| crystal | space group | system | method | remark | result |
|---|---|---|---|---|---|
| HgCdS2 | Pna21 | (110) slab, top layer HgS, then CdS, from the bulk band edges | DFT-HSE06 | - | electron affinity 4.94 eV |
| ScFeC2 | P4/nmm | (111) slab, top layer C, then ScC | DFT-r2SCAN | - | tensile surface stress averaged over directions 1.6 N/m |
| V3Co | Pm-3n | (111) slab, top layer a half layer of Co, then 3 V | DFT-r2SCAN | - | tensile surface stress averaged over directions 3.0 N/m |
| Cd2SeS | P-4m2 | point defect H_i, in the growth that favours it most | r2SCAN+rVV10 with HSE06 band edges | further charges may be stable | formation energy with Fermi level in mid gap 1.18 eV |
| CaPd3Ti4O12 | Im-3 | (310) slab, top layer O, then 2 Ti (out of Pd2Ti2) and O and, on the other side, top layer 2 Pd (out of Pd2Ti2), then 3 O | DFT-r2SCAN | - | mean surface energy 1.11 J/m²; mean tensile surface stress averaged over directions 1.6 N/m |
| Sr2InTaO6 | C2/m | In on Sr's site | r2SCAN with HSE06 band edges | - | zero phonon line (hole capture at charge -1) 3.01 eV; relaxation energy (hole capture at charge -1) 1.34 eV; mean phonon energy (hole capture at charge -1) 35 meV; lower bound on the Huang Rhys factor (hole capture at charge -1) 38.0; classical barrier to nonradiative capture (hole capture at charge -1) 0.52 eV; emission peak if radiative (hole capture at charge -1) 1.67 eV |
| hexagonal lanthanum oxide | - | Mg interstitial migration, 2+ charge state | DFT-HSE06 | The lowest form's or the saddle's largest moves, in the smaller cell and then in HSE06, add up to over 0.8 Å, so HSE06's value is less sure; this method missed its lab check | migration barrier (within the (0 0 1) plane) 0.65 eV |
| spinel manganese gallate | - | (100) slab, top layer a half layer of Mn, then 2 O, from the bulk band edges | DFT-HSE06 | - | ionization energy 5.98 eV |